We ran r²SCAN on Si-site Sn impurity at the 90-degree Shockley partial dislocation in Si (space group Fd3̄m) (Burgers vector 1/6⟨112⟩, line along ⟨110⟩, glide plane (111), core structure: glide set, with the single-period reconstruction, one defect per 15.4 Å of line) and found that its dNN(Sn) at the dislocation core, q = 0 is 2.55 Å, its q_Löwdin(Sn) at the dislocation core, defect charge q = 0 is 0.17 e, its separation between the most favourable binding site and the centre of the dislocation core in charge state 0 is 3.5 Å and its excess Voronoi volume of its most stable site in the clean dislocation core, for charge state 0 is 6.3 %. We ran RPBE//rev-vdW-DF2 on the conversion of adsorbed Ru(CH₂CHCH₂)₂ and adsorbed oxygen into adsorbed Ru(CH₂CHCH₂) and adsorbed CH₂CHCH₂O on Ru(0001) (remark: this method puts whole depositions too far uphill) and found that its reaction energy E_rxn, non-interacting separate adsorbates is 0.26 eV. We ran LAK + Boltzmann transport with a constant mean free path on Mg₂Ir₅SiB₂ (space group P4/mbm) (r2SCAN-relaxed structure) (remark: not checked against measurements) and found that its orbital magnetoresistance with the field perpendicular to the current (three-axis average, field × mean free path = 100 T nm) is 3.6 %, its orbital magnetoresistance with the field perpendicular to the current (three-axis average, field × mean free path = 1000 T nm) is 82 %, its longitudinal Lorentz-force magnetoresistance Δρ/ρ0 (three-axis mean, B × mean free path = 100 T nm) is 2.5 % and its longitudinal Lorentz-force magnetoresistance Δρ/ρ0 (three-axis mean, B × mean free path = 1000 T nm) is 43 %. When carbon in an interstitial position in beta-Si₃N₄ (space group P6₃/m) (N↑ − N↓ equivalent to 1 μB at q = +1 and 2 μB at q = 0, higher-lying local minimum at q = +1) is calculated with HISS (remark: such values missed their lab check), the vertical PL energy, conduction band electron captured by the defect at q = +1 is 2.30 eV and the vertical valence-band-to-defect transition energy, initial charge +1 is 4.32 eV. We ran r2SCAN + Kubo-Greenwood on PBEsol geometries on randomly distributed Cl_N substitutional defects in tantalum nitride (Ta₂N) (space group P3̄m1) (N-site fraction 36%, overall site fraction 12.1/100, no phonons, direction-averaged) (remark: not checked against measurements; the lattice partly rebuilt itself on relaxing; a cell changed shape, which a film might not allow; not fully relaxed) and found that its ρ0 is 169 μΩ-cm and its specific residual resistivity of the defects ρ0/c is 14 μΩ cm per % of sites. When HF/rutile SnO₂(110), hydroxylated (terminal OH: 4.7 nm⁻², bridging OH: 4.7 nm⁻²) (molecular adsorption, coverage 0.78 nm⁻²) is calculated with HSE06-D3//r2SCAN+rVV10 (remark: not checked against measurements; partly dissociated, with a bond stretched by over 18%; depends on the slab's thickness), the binding energy to the surface (negative if bound) is -0.70 eV. When butanethiol adsorbed on amorphous SiO2 with 4.1 F per nm² (1.45 nm² cell) is calculated with rev-vdW-DF2//r2SCAN+rVV10 (remark: not checked against measurements; one patch of a glass that a learned potential made; the slab has a lower form), the E_ads of the molecule (negative = bound) is -0.57 eV. When gaseous BCl2(NEt2) (name: dichloro(diethylamino)borane) is calculated with binary-encounter-Bethe (BEB) theory on Hartree-Fock orbitals with an ωB97M-V threshold (remark: not checked against measurements), the electron-impact ionisation rate coefficient for Maxwellian electrons at kT = 2 eV is 3.2e-16 m³/s, the electron-impact ionisation rate coefficient for Maxwellian electrons at kT = 3 eV is 2.9e-15 m³/s, the electron-impact ionisation rate coefficient for Maxwellian electrons at kT = 5 eV is 2.2e-14 m³/s and the electron-impact ionisation rate coefficient for Maxwellian electrons at kT = 10 eV is 1.3e-13 m³/s. We ran r2SCAN ΔSCF on HSE06 geometries on an O atom (bonded to 2 Si at 1.59 Å with an angle of 163°; 3.6 Å from the defect's centre; 3.9 Å into the amorphous SiO2 from the interface) at an O vacancy (charge 0; 2.5 Å into the amorphous SiO2 from the interface) in a stack of SiO₂-covered Si(001) (model #2) (remark: atoms' shifts narrowly missed their lab check; one small model of the interface) and found that its O 1s core-level shift (CLS) referenced to the same atom in the defect-free cell is -0.10 eV. When antipolar orthorhombic (Pbca) Hf0.5Zr0.5O2 with Ga on 6.25% of the cation sites and compensating vacancies on 1.56% of the O sites (clamped to the polar phase's (111) plane at -3% biaxial strain, in its own lowest orientation, one quasi-random Hf15Zr15Ga2O63 cell) is calculated with r2SCAN+rVV10 (remark: not checked against measurements), the min(apc, bpc, cpc) is 4.947 Å, the intermediate pseudocubic lattice parameter is 5.019 Å and the longest pseudocubic lattice parameter is 5.174 Å. We ran r²SCAN on Mn on Au's site at the intrinsic stacking fault on (111) in Au (space group Fm-3m) (remark: this method missed its lab check) and found that its change in fault energy per 1% of sites, estimated for a dilute random solid solution is 0.0 mJ/m². When the dissociative attachment process e + IF₃ → F + IF₂⁻ in the gas phase is calculated with B2GP-PLYP-D3(BJ)//ωB97X-D3(BJ) (remark: not checked against measurements), the minimum energy thermochemically required for the reaction at 0 K is -1.13 eV. We ran RPBE on r2SCAN geometries on an extra Ru atom in amorphous Ru50Ti50 (relaxed from the largest voids, mean over sites) (remark: not checked against measurements; a learned potential made the glass; the glass settled further at some sites) and found that its dissolution energy relative to bulk Ru is -0.28 eV. We ran HSE06 on lanthanum substituting for zirconium in monoclinic ZrO₂ (space group P2₁/c) (charge +2, spin 3/2, about C1 symmetry, nucleus: O with 3 Zr at 2.09 to 2.27 Å and 1 O at 2.31 Å, 5.33 Å from the atom with the most spin) (remark: a lower, rearranged state exists) and found that its ¹⁷O hyperfine coupling (Axx + Ayy + Azz)/3 is -18.3 MHz, its oxygen-17 anisotropic hyperfine constant b, defined by A∥ = a + 2b is -22.4 MHz, its electric quadrupole interaction constant eQV_zz/h of O-17 is -7.01 MHz, its EFG asymmetry parameter η is 0.22, its net spin within the atom's Voronoi cell is 0.424 electrons and its net s-electron spin within the atom's projector augmented-wave sphere is 0.010 electrons. We ran r2SCAN+rVV10 on a stack of α-In2Se3-type Ga2Se3 (fourfold side down), α-In2Se3-type Ga2Se3 (fourfold side down) and α-In2Se3-type Ga2Se3 (fourfold side up) (bottom to top) in AbBcA BaAcB AcBbA stacking (stacking sequence read from the bottom up, capital letters denote anions) (remark: not checked against measurements) and found that its electrostatic potential offset of layer 2 relative to layer 1 (averaged over each layer's atoms, layers labelled from the bottom) is -1174.9 mV, its upward e⁻ transfer (layer 1 → layer 2) is -2.77 ×10¹² cm⁻², its electrostatic potential offset of layer 3 relative to layer 2 (averaged over each layer's atoms, layers labelled from the bottom) is -1.2 mV and its upward e⁻ transfer (layer 2 → layer 3) is -0.05 ×10¹² cm⁻². We ran rev-vdW-DF2//r2SCAN+rVV10 on the reaction MoCl5 → MoCl4* + Cl* at a full inhibitor layer of hexanethiol (bound by HexSH → C6H13S* + ½ H2; 5.6 per nm²) on clean TiN(100) (lateral cell area: 1.78 nm²) (remark: not checked against measurements; from a constrained structure, not a true saddle; the inhibitors move aside, over an unknown barrier; the top may be a constrained point on the way into the layer) and found that its ΔE‡ relative to the separated reactants is 2.55 eV and its transition-state energy difference between the inhibited and uninhibited surfaces (inhibited − uninhibited, each at its best site) is 7.38 eV. When the reaction C2H5S* + H2 → C2H6S + H* at a full inhibitor layer of diethyl sulfide (bound by Et2S → C2H5S* + C2H5*; 2.6 per nm²) on bare Mo(110) surface (lateral cell area: 1.54 nm²) is calculated with RPBE//r2SCAN+rVV10 (remark: r2SCAN+rVV10 missed its lab check on layers' densities and losses; the reference surface relaxed to a lower form; the saddle may be that of another motion), the activation energy from the adsorbed state is 0.80 eV, the ΔE‡ relative to the separated reactants is 0.76 eV and the largest step barrier relative to a minimum on the path is 1.70 eV. When an O atom (bonded to 2 In and 1 Ga at 1.85 to 2.08 Å) in amorphous indium gallium zinc oxide with an atomic ratio of In:Ga:Zn = 3:1:2 (melt-quench model no. 5, without defects) is calculated with HSE06 on r2SCAN geometries (remark: such values missed their lab check; a learned potential made the glass), the C_Q(¹⁷O) is 5.07 MHz. We ran HSE06 on r2SCAN+rVV10 geometries on polar orthorhombic (Pca21) Hf0.5Zr0.5O2 with Mg on 3.12% of the cation sites and compensating vacancies on 1.56% of the O sites (clamped to the polar phase's (001) plane at -3% biaxial strain, in its own lowest orientation, one quasi-random Zr16Hf15MgO63 cell) (remark: not checked against measurements) and found that its highest occupied level relative to that of the polar Pca2_1 film, aligned at the anions is -0.10 eV and its conduction-band offset relative to the polar Pca21 film (anion-aligned) is -0.12 eV. We ran r2SCAN+rVV10 on Fe4 cluster adsorbed on the clean (1̄11) surface of monoclinic HfO₂ (minimum-energy piled-up or vertical arrangement) and found that its shortest intracluster Fe–Fe distance is 2.28 Å, its closest contact with a surface O atom is 1.97 Å, its Bader net charge on the supported cluster (positive = electron-deficient) is 0.51 e, its cluster net spin magnetic moment from Hirshfeld analysis is 12.1 μ_B and its E_adh (vs. isolated cluster at its as-adsorbed geometry, positive if bound) is 5.16 eV. When the gas-phase silylation Ir(CH2CHCHCH2)Cp + SiH4 → Ir(CH2CHCHCH2)(SiH3) + CpH is calculated with ωB97X-D3(BJ), the Ir–C bond distance (reacting bond, first reactant) is 2.19 Å, the Mayer bond index for the Ir-C bond that reacts in the first reactant is 2.16, the q_Hirshfeld(Ir) in the first reactant is 0.15 e, the d(H–Si) of the reacting bond in the second reactant is 1.48 Å and the Mayer bond order of the second reactant's reacting hydrogen–silicon bond is 0.96. When MoO2Cl2 adsorbed on a full inhibitor layer of methanesulfonic acid (bound by MeSO3H + OH* → CH3SO3* + H2O; 3.6 per nm²) on amorphous Al2O3 with 7.2 OH per nm² (1.11 nm² cell) is calculated with r2SCAN+rVV10 (remark: not checked against measurements; one patch of a glass that a learned potential made; the slab has a lower form), the E_ads of the molecule (negative = bound) is -0.93 eV. We ran HSE06 on the Cl dopant at the O site of amorphous In-Ga-O with cation ratio In:Ga = 2:1 (on the oxygen site formerly bound to gallium at 1.85 and 2.23 Å and to indium at 2.17 and 2.18 Å) (remark: a learned potential made the glass; not checked against measurements; one site in one model) and found that its Ec − ε(-/+) is -0.88 eV. When the transfer of one C₂H₅ group from adsorbed Al(Me-amd)(C₂H₅)₂ to the Al/Sc-terminated Al₃Sc(111) surface to leave adsorbed Al(Me-amd)(C₂H₅) (Me-amd: N,N'-dimethylacetamidinate) is calculated with rev-vdW-DF2, the stretched Al-C bond length in the TS geometry (bond breaking) is 2.66 Å, the absolute value of the transition-state imaginary frequency, frozen slab is 102 cm-1, the net charge on the adsorbate at the saddle point (Bader partitioning) is -1.33 e and the zero-point energy contribution to the forward activation barrier is -0.02 eV. When the unimolecular decomposition of SeHI(g) to SeH(g) and I(g) is calculated with B2GP-PLYP-D3(BJ)//ωB97X-D3(BJ) (remark: not checked against measurements), the dissociation energy at 0 K is 1.67 eV. We ran HSE06 on r2SCAN geometries on an O atom (bonded to 1 In and 2 Ga; 3.10 Å from the defect) at interstitial H (charge +1; as a hydroxyl; nearest metals Ga at 2.4 Å, Ga at 2.5 Å, Ga at 2.5 Å, Ga at 2.6 Å and Zn at 2.8 Å) in low-density non-crystalline InGaZnO₄ (mass density 5.24 g/cm³) (remark: such values missed their lab check; a learned potential made the glass; the sign means little, as η is near 1) and found that its C_Q(¹⁷O) is 4.64 MHz. When an In atom (bonded to 6 O; 2.65 Å from the defect) at interstitial H (charge +1; as a hydroxyl; nearest metals In at 2.6 Å, In at 2.7 Å, In at 2.7 Å, In at 2.8 Å and In at 3.0 Å) in amorphous indium-zinc oxide (5:1 In:Zn) is calculated with r²SCAN (remark: such values missed their lab check, which had only other elements; a learned potential made the glass), the quadrupole coupling constant C_Q of ¹¹⁵In is -86 MHz and the EFG asymmetry parameter η is 0.69. When the reaction Zr* + pyridine(g) → Zr(py)* (py = pyridine) at a top Zr atom (originally bonded to 6 F) on ZrF₄ (β polymorph), (100) surface (lateral cell area of 1.54 nm²) is calculated with r2SCAN+rVV10 (remark: not checked against measurements), the reaction energy of the ligand's uptake is -1.79 eV. When an In atom (bonded to 6 O at 2.12 to 2.45 Å) in amorphous indium gallium zinc oxide with an atomic ratio of In:Ga:Zn = 3:1:1 (melt-quench model no. 2, without defects) is calculated with r²SCAN (remark: such values missed their lab check, which had only other elements; a learned potential made the glass; the sign means little, as η is near 1), the quadrupole coupling constant C_Q of ¹¹⁵In is -179 MHz and the EFG asymmetry parameter η is 0.91. When the oxygen-oxygen pair (O_{C}–O_{C}) in C (space group Fd3̄m) (charge -2, atom: O with 2 C at 1.36 to 1.37 Å, part of the defect) is calculated with PBEsol ΔSCF on r2SCAN geometries (remark: such values missed their lab check), the O 1s core-level shift with respect to the oxygen interstitial in the 0 charge state is -2.04 eV. When the gas-phase reaction Ga(NEtMe) → Ga(NHMe) + C2H4 is calculated with ωB97M-V//PBE0-D3(BJ) (remark: not checked against measurements), the heat of reaction at 298 K (ΔH, negative if exothermic) is 80.8 kJ mol⁻¹, the ΔG_rxn at 298 K and 1 bar is 32 kJ mol⁻¹, the ΔG_rxn at 500 K and 1 bar is -2 kJ mol⁻¹ and the ΔG_rxn at 700 K and 1 bar is -35 kJ mol⁻¹. We ran PBE0-D3(BJ)/SMD//B3LYP-D4 on the aq. reaction producing CH₄ + SiF(OH)(CH₃)₂ from Si(OH)(CH₃)₃ + HF (undissociated solutes at 1 mol L⁻¹ in pure water, no explicit solvent molecules) (remark: checked against only a few measurements; the continuum hydrates HF too weakly) and found that its G(products) − G(reactants) at 25 °C is -140.6 kJ mol⁻¹.